Simulation summary

compound; case; method; remark; Ge 3d5/2 BE (vs. E_vac of the adsorbate-free surface, one-point calibration to experiment) [eV]; XPS chemical shift of Ge 3d5/2 from the substrate component [eV]
bare Ge(100) p(2×2) surface with tilted dimers; "surface Ge atom (bonded to 3 Ge, and to Cl of the adsorbate; 0.5 Å below the adsorbate-free surface's top heavy atom) beside the adsorbed product of the step AlCl3 → AlCl2* + Cl*, coverage 0.78 per nm²"; HSE06 ΔSCF on r2SCAN+rVV10 geometries; "its lab check passed, but had no case like this; a 3p hole stands in for the 3d one; the product may have lower forms"; 34.38; 0.56